Q: What does LAK on r2SCAN geometries give for an O atom (bonded to 2 Ga and 1 Zn; 3.59 Å from the defect) at an O vacancy holding one H (charge +1; as H on metal; the missing O was bonded to 1 In, 1 Ga and 1 Zn; nearest metals Zn at 1.8 Å, Ga at 2.2 Å, In at 2.2 Å, Ga at 3.2 Å and Zn at 3.7 Å) in a-InGaZnO4 at a low density of 4.75 g/cm³ (remark: such values missed their lab check; a learned potential made the glass)?
A: The NQCC C_Q for ¹⁷O is 3.89 MHz.